* orthorhombic intermetallic TiAl₄ (space group Immm), neutral point defect Al_Ti, 35-atom host supercell: DFT-PBE average outward displacement of the defect's nearest neighbors 0.017 angstrom, greatest distance moved by any host atom 0.082 angstrom
* GaAlAsSb (space group R3m), neutral Al vacancy, under +0.8% of biaxial strain in the (0001) plane (on the ordered crystal's own axes), 28-atom cell: DFT-PBE average outward displacement of the defect's nearest neighbors -0.119 angstrom, greatest distance moved by any host atom 0.351 angstrom
* tetragonal CsAuCl₃ perovskite (space group I4/mmm), neutral point defect V_Au (2-fold site), 30-atom host supercell: DFT-PBEsol average outward displacement of the defect's nearest neighbors 0.443 angstrom, greatest distance moved by any host atom 0.443 angstrom
* rhombohedral GeSb₂Se₄ (space group R3m), neutral point defect V_Se (site 2 of 4), 28-atom host supercell: rVV10 average outward displacement of the defect's nearest neighbors -0.091 angstrom, greatest distance moved by any host atom 0.141 angstrom
* orthorhombic ruthenium nickel silicide RuNi₂Si₆ (space group Immm), neutral point defect Si_Ni, 36-atom host supercell: DFT-PBEsol average outward displacement of the defect's nearest neighbors 0.128 angstrom, greatest distance moved by any host atom 0.175 angstrom
* tetragonal hafnium zirconium nitride HfZr₄N₅ (space group I4/m), neutral point defect V_N (next to 1 Hf and 5 Zr), 30-atom host supercell: DFT-r2SCAN average outward displacement of the defect's nearest neighbors 0.037 angstrom, greatest distance moved by any host atom 0.056 angstrom
* rhombohedral magnesium aluminum niobium oxide Mg₂AlNbO₆ (space group R3), neutral point defect V_Al, 40-atom host supercell: DFT (LDA) average outward displacement of the defect's nearest neighbors 0.234 angstrom, greatest distance moved by any host atom 0.299 angstrom
* orthorhombic indium gallium aluminum antimonide InGa₃AlSb₅ (space group Imm2), neutral point defect V_Sb (site 3 of 5), 30-atom host supercell: DFT-PBE average outward displacement of the defect's nearest neighbors -0.041 angstrom, greatest distance moved by any host atom 0.902 angstrom